DFT results

We ran PET-MAD, harmonic, on a structure that the potential relaxed and DFT didn't on BiMo₂O₇ [P2₁/m, no. 11] and found that its lowest optical phonon at Γ (negative if imaginary) by a learned potential is -2 cm⁻¹, its highest phonon at Γ without the LO shift by a learned potential is 832 cm⁻¹, its lowest phonon among the waves that double the cell (negative if imaginary) by a learned potential is -32 cm⁻¹, its most imaginary phonon (negative, or 0 if there is none) by a learned potential is -32 cm⁻¹ and its top of the phonon spectrum by a learned potential is 906 cm⁻¹.
We ran r2SCAN meta-GGA on BaGeIrO₆ [P3̄1c, no. 163] (remark: the magnetic order is undecided) and found that its net moment is 0.00 μB/atom.